First-principles data

According to DFT-r2SCAN, monoclinic Au2 Ba3 Ge4 [C2/m] (remark: metallic, and in good metals electrons carry most of the heat) has a Pugh's ductility index (B/G) of 1.76, a v_l of 3.59 km s⁻¹, a transverse speed of sound of 2.04 km s⁻¹, an average speed of sound of 2.27 km s⁻¹, a Debye temp. of 221 K and an amorphous limit of the lattice thermal conductivity of 0.46 W/mK. At the DFT-r2SCAN level, NbWMo4 [C2/m] (remark: metallic, and in good metals electrons carry most of the heat) shows a Pugh's ductility index (B/G) of 2.20, a v_l of 6.09 km s⁻¹, a transverse speed of sound of 3.24 km s⁻¹, an average speed of sound of 3.62 km s⁻¹, a Debye temp. of 428 K and an amorphous limit of the lattice thermal conductivity of 1.1 W/mK. According to DFT-r2SCAN, Zr2GaAl5 [Pbam] (remark: metallic, and in good metals electrons carry most of the heat) has a Pugh's ductility index (B/G) of 1.61, a v_l of 6.54 km s⁻¹, a transverse speed of sound of 3.81 km s⁻¹, an average speed of sound of 4.23 km s⁻¹, a Debye temp. of 490 K and an amorphous limit of the lattice thermal conductivity of 1.2 W/mK. According to r²SCAN+rVV10, NiCoTe2 [Ibam] (remark: metallic, and in good metals electrons carry most of the heat) has a Pugh's ductility index (B/G) of 1.54, a v_l of 3.05 km s⁻¹, a transverse speed of sound of 1.80 km s⁻¹, an average speed of sound of 1.99 km s⁻¹, a Debye temp. of 213 K and an amorphous limit of the lattice thermal conductivity of 0.48 W/mK. According to DFT-r2SCAN, Au4InSn5 [Immm] (remark: metallic, and in good metals electrons carry most of the heat) has a Pugh's ductility index (B/G) of 4.31, a v_l of 2.98 km s⁻¹, a transverse speed of sound of 1.25 km s⁻¹, an average speed of sound of 1.42 km s⁻¹, a Debye temp. of 143 K and an amorphous limit of the lattice thermal conductivity of 0.35 W/mK. According to r²SCAN+rVV10, monoclinic B1 F3 H2 O1 [P2_1/c] has a Pugh's ductility index (B/G) of 1.34, a v_l of 3.87 km s⁻¹, a transverse speed of sound of 2.37 km s⁻¹, an average speed of sound of 2.61 km s⁻¹, a Debye temp. of 371 K and an amorphous limit of the lattice thermal conductivity of 1.1 W/mK. At the r²SCAN+rVV10 level, rhombohedral Cu1 S3 Sb1 [R-3] shows a Pugh's ductility index (B/G) of 1.99, a v_l of 4.07 km s⁻¹, a transverse speed of sound of 2.23 km s⁻¹, an average speed of sound of 2.49 km s⁻¹, a Debye temp. of 270 K and an amorphous limit of the lattice thermal conductivity of 0.63 W/mK. According to DFT-r2SCAN, β-Mn3Al9Si (remark: metallic, and in good metals electrons carry most of the heat) has a Pugh's ductility index (B/G) of 1.45, a v_l of 7.58 km s⁻¹, a transverse speed of sound of 4.55 km s⁻¹, an average speed of sound of 5.03 km s⁻¹, a Debye temp. of 618 K and an amorphous limit of the lattice thermal conductivity of 1.6 W/mK. According to DFT-r2SCAN, tetragonal La1 O8 V2 Y1 [I-4m2] has a Pugh's ductility index (B/G) of 2.95, a v_l of 6.40 km s⁻¹, a transverse speed of sound of 3.09 km s⁻¹, an average speed of sound of 3.48 km s⁻¹, a Debye temp. of 427 K and an amorphous limit of the lattice thermal conductivity of 1.2 W/mK. According to r²SCAN+rVV10, triclinic C14H24Cu2O18 [P-1] has a Pugh's ductility index (B/G) of 1.81, a v_l of 4.50 km s⁻¹, a transverse speed of sound of 2.54 km s⁻¹, an average speed of sound of 2.82 km s⁻¹, a Debye temp. of 407 K and an amorphous limit of the lattice thermal conductivity of 1.2 W/mK. At the DFT-r2SCAN level, tetragonal Cr1 Ni9 Zn2 [P4/mmm] (remark: metallic, and in good metals electrons carry most of the heat) shows a Pugh's ductility index (B/G) of 2.07, a v_l of 5.97 km s⁻¹, a transverse speed of sound of 3.24 km s⁻¹, an average speed of sound of 3.61 km s⁻¹, a Debye temp. of 484 K and an amorphous limit of the lattice thermal conductivity of 1.4 W/mK. At the DFT-r2SCAN level, tetragonal P1 Pd5 Sb1 [P4/mmm] (remark: metallic, and in good metals electrons carry most of the heat) shows a Pugh's ductility index (B/G) of 4.33, a v_l of 4.55 km s⁻¹, a transverse speed of sound of 1.91 km s⁻¹, an average speed of sound of 2.16 km s⁻¹, a Debye temp. of 257 K and an amorphous limit of the lattice thermal conductivity of 0.74 W/mK.